Simulation summary

Q: What does r2SCAN on r2SCAN+rVV10 geometries give for a surface Zr atom (bonded to 6 O, and to I of the adsorbate; 1.2 Å below the adsorbate-free surface's top heavy atom; one of 2 alike) beside intact adsorbed SiH2I2 on bare monoclinic-phase ZrO2 (-111) substrate (coverage 0.75 per nm²) (remark: partly dissociated, with a bond stretched by over 18%; at best metastable, as a reacted form is lower)?
A: The Q_Bader of Zr (ground state) is 2.61 e, the Bader atomic charge q(Zr) in the core-hole final state, hole charge counted is 2.64 e and the spread of the Zr 3d5/2 initial-state shifts across like atoms (highest minus lowest) is 0.20 eV.